Calculated properties

r²SCAN+rVV10 predicts that monoclinic Ca3S4 (P2/m, no. 10) (NM calculation) has a volume of 22.5 A^3/atom.
HSE06 hybrid DFT gives BeB2C2 (Pmmn) a computed direct band gap of 1.68 eV.
DFT (PBEsol) gives orthorhombic NbCrSn4 (F222, no. 22) a net spin moment of 0.00 μ_B/atom.
r2SCAN meta-GGA predicts that Fe3SnSi (P4/nmm) (remark: the magnetic order is undecided) has a net spin moment of 1.23 μ_B/atom.
r²SCAN+U predicts that orthorhombic chromium(II) orthosilicate (Fddd, no. 70) has a current spin polarization P (maximized over direction) of 0.00 %, a maximal altermagnetic spin-splitting energy of 0.00 eV, an average AM spin splitting of 0.000 eV and an energy of the lowest non-altermagnetic order relative to the lowest altermagnetic order of -2.4 meV per magnetic atom.
r2SCAN meta-GGA gives cubic KNa2Sb(111) (Fm-3m, no. 225) a VBM depth below vacuum of 2.16 eV.
r2SCAN meta-GGA predicts that tetragonal TaMoCo4Zn2 (P4/mmm, no. 123) has a formation enthalpy of -0.09 eV per atom.
r2SCAN meta-GGA predicts that tetragonal Mn4Ga3Ge(111) (P4/mmm, no. 123) has a surface formation energy of 1.24 J/m².